Ag/Al(111) (single adatom, 1.5% biaxial tensile strain) by r2SCAN+rVV10 -> nearest-neighbor Al distance at the saddle point of the minimum-barrier hop 2.50 Å, vertical distance above the clean surface's outermost atom at the saddle of the minimum-barrier hop 1.86 Å, atoms-in-molecules (AIM) charge at the saddle point of the minimum-barrier hop -0.88 e, absolute value of the Hirshfeld-projected spin moment on the adatom, easiest-hop TS 0.00 Bohr magnetons